DFT (PBEsol) gives a neutral Ta vacancy (site 2 of 2) in TiTa2NbC4 [R3m] (32-atom cell) a density of electronic states g(E) within roughly 0.4 eV on either side of the Fermi level of 0.270 states/eV per atom.

DFT (PBEsol) predicts that Ti2SiGe [Pmmm] has a density of electronic states g(E) within roughly 0.4 eV on either side of the Fermi level of 0.667 states/eV per atom.

DFT (PBE) predicts that AuCuInSn [P3m1] has a density of electronic states g(E) within roughly 0.4 eV on either side of the Fermi level of 0.340 states/eV per atom.

LAK gives RuCuAl₄ [P4/mmm] a density of electronic states g(E) within roughly 0.4 eV on either side of the Fermi level of 0.333 states/eV per atom.

DFT (PBE) gives a substitutional Zn impurity at the Pd site in TiPdAlAs [Pmn2₁] (doped with 12.5% zinc) a density of electronic states g(E) within roughly 0.4 eV on either side of the Fermi level of 0.729 states/eV per atom.

r2SCAN meta-GGA predicts that a neutral Zr antisite on the Nb site in ZrNbN₂ [P6̄m2] (36 atoms/cell) has a density of electronic states g(E) within roughly 0.4 eV on either side of the Fermi level of 0.368 states/eV per atom.

DFT-LDA gives a neutral missing Ru atom (next to 1 Nb, 8 Ru and 3 Ta) in ordered Ta₀.₅Nb₀.₅Ru₃ [C2/m] (32 atoms/cell) a density of electronic states g(E) within roughly 0.4 eV on either side of the Fermi level of 1.022 states/eV per atom.

r2SCAN meta-GGA predicts that a substitutional Hf impurity at the Nb site in hexagonal Laves phase NbFe₂ (doped with 25% hafnium) has a density of electronic states g(E) within roughly 0.4 eV on either side of the Fermi level of 0.890 states/eV per atom, a spin polarisation near the Fermi level of 10.15 %, a cell spin magnetic moment of 14.81 Bohr magnetons and a maximum local spin moment of 2.325 Bohr magnetons.

rVV10 predicts that a substitutional S impurity at the Se site (site 2 of 4) in NbW₃Se₈ [P6̄m2] (1 in every 24 substituted) has a density of electronic states g(E) within roughly 0.4 eV on either side of the Fermi level of 0.257 states/eV per atom.

DFT (PBE) gives a neutral Se antisite on the S site (site 1 of 3) in Pt₃TeS₃Se₂ [Cm] (27 atoms/cell) (remark: doubtful) a density of electronic states g(E) within roughly 0.4 eV on either side of the Fermi level of 0.233 states/eV per atom.

r2SCAN meta-GGA gives ZrTaNbVC₄ [R3m] a density of electronic states g(E) within roughly 0.4 eV on either side of the Fermi level of 0.357 states/eV per atom.

r2SCAN meta-GGA predicts that ordered Hf₀.₇₅Zr₀.₂₅Mo₂ [R3m] has a density of electronic states g(E) within roughly 0.4 eV on either side of the Fermi level of 0.538 states/eV per atom.

DFT-LDA gives TiNbRu₄Al₂ [R3̄m] (remark: doubtful) a density of electronic states g(E) within roughly 0.4 eV on either side of the Fermi level of 0.466 states/eV per atom.

DFT (PBEsol) gives a sheet of WTaSe₄ (remark: doubtful) a density of electronic states g(E) within roughly 0.4 eV on either side of the Fermi level of 0.493 states/eV per atom.

DFT (PBE) gives Li₃Cd₃Ag₆Sn₄ [Cm] a density of electronic states g(E) within roughly 0.4 eV on either side of the Fermi level of 0.259 states/eV per atom and an energy relative to the composition-weighted average of Li₃Ag₃Sn₂ and Cd₃Ag₃Sn₂ in their Pmm2 forms of -25.80 meV atom⁻¹.

DFT (PBEsol) gives a substitutional vanadium impurity at the Mo site (site 2 of 2) in delta-MoN [P6₃mc] (1 in every 16 substituted) a density of electronic states g(E) within roughly 0.4 eV on either side of the Fermi level of 0.423 states/eV per atom.